Simulation summary

| Formula | Symmetry | Theory | Energy of formation [eV/atom] |
|---|---|---|---|
| Sc2AsSe | P63/mmc | r²SCAN | -1.77 |
| orthorhombic CaB2C6 | Cmmm, no. 65 | r²SCAN | -0.22 |
| hexagonal SrP | P-62m, no. 189 | r²SCAN | -1.25 |
| PdTeI2 | P21/m | r2SCAN+rVV10 | -0.27 |